| Compound | Case | Theory | Remark | Mean length of the stretching bonds [Å] |
|---|---|---|---|---|
| α-cristobalite SiO2(101) surface with 4.9 NH2/nm² | band of the N-H stretch of weakly hydrogen-bonded NH2 bonded to Hf and Si (the lower in wavenumber of 2 such; one mode per cell) at the reacting site after the step N-H* + Hf(NEtMe)4 → N-Hf(NEtMe)3* + HNEtMe, 1.6 nm² cell | rev-vdW-DF2 | one of several forms of this termination; the product may have lower forms | 1.040 |